Simulation summary

* Na6ZnSb2 (C2/m): PBEsol calculated density 2.977 g/cm^3, average nearest-neighbour interatomic distance 3.001 angstrom, a-axis length 9.187 angstrom, b lattice parameter 5.307 angstrom, lattice parameter c 10.68 angstrom, angle β between the conventional lattice vectors a and c 106.9 deg
* β-Li3N (P63/mmc): PBEsol calculated density 1.716 g/cm^3, average nearest-neighbour interatomic distance 2.042 angstrom, a-axis length 3.524 angstrom, lattice parameter c 6.270 angstrom, mean N-site bond distance (CN = 11) 2.185 angstrom [expt.: a = 3.552, c = 6.311 Å (β); Li3N (phase not stated): density = 1.27 g/cm³ (hexagonal)]
* YGa2InN4 (#10): PBEsol calculated density 7.265 g/cm^3, average nearest-neighbour interatomic distance 2.160 angstrom, a-axis length 5.440 angstrom, b lattice parameter 3.239 angstrom, lattice parameter c 5.457 angstrom, angle β between the conventional lattice vectors a and c 108.4 deg
* TaSTe (P-6m2): PBE+D3(BJ) calculated density 8.788 g/cm^3, average nearest-neighbour interatomic distance 2.639 angstrom, a-axis length 3.375 angstrom, lattice parameter c 13.05 angstrom, mean Ta-site bond distance (CN = 6) 2.639 angstrom
* HgZnSe2 (P3m1): PBEsol calculated density 6.881 g/cm^3, average nearest-neighbour interatomic distance 2.503 angstrom, a-axis length 4.145 angstrom, lattice parameter c 6.876 angstrom, mean Hg-site bond distance (CN = 4) 2.627 angstrom
* Hf2TiNbO8 (P1): PBEsol calculated density 8.060 g/cm^3, average nearest-neighbour interatomic distance 2.027 angstrom, a-axis length 4.994 angstrom, b lattice parameter 5.079 angstrom, lattice parameter c 5.166 angstrom, mean Nb-site bond distance (CN = 7) 2.073 angstrom
* geikielite (magnesium titanate): PBEsol calculated density 3.912 g/cm^3, average nearest-neighbour interatomic distance 1.901 angstrom, a-axis length 5.050 angstrom, lattice parameter c 13.85 angstrom, mean Mg-site bond distance (CN = 6) 2.098 angstrom [expt.: density = 3.91 g/cm³ (hexagonal), a = 5.054, c = 13.905 Å (geikielite, powder, 298 K, after cooling from 890 C, X-ray diffraction)]
* Pd2FeNiO4 (#12): PBE calculated density 7.492 g/cm^3, average nearest-neighbour interatomic distance 1.948 angstrom, a-axis length 12.17 angstrom, b lattice parameter 2.837 angstrom, lattice parameter c 5.081 angstrom, angle β between the conventional lattice vectors a and c 98.55 deg
* Ba2SnTe4 (#139): PBEsol calculated density 5.496 g/cm^3, average nearest-neighbour interatomic distance 3.002 angstrom, a-axis length 5.641 angstrom, lattice parameter c 17.16 angstrom, mean Sn-site bond distance (CN = 6) 2.862 angstrom
* Ca3Ag3As2P (#190): PBEsol calculated density 5.717 g/cm^3, average nearest-neighbour interatomic distance 2.753 angstrom, a-axis length 7.042 angstrom, lattice parameter c 8.448 angstrom
* SrCaNbZrO6 (#216): r²SCAN calculated density 5.005 g/cm^3, average nearest-neighbour interatomic distance 2.184 angstrom, a-axis length 8.149 angstrom, mean Nb-site bond distance (CN = 6) 2.001 angstrom
* ScAlPAs (#9): PBEsol calculated density 3.092 g/cm^3, average nearest-neighbour interatomic distance 2.439 angstrom, a-axis length 8.429 angstrom, b lattice parameter 8.474 angstrom, lattice parameter c 6.756 angstrom, angle β between the conventional lattice vectors a and c 127.7 deg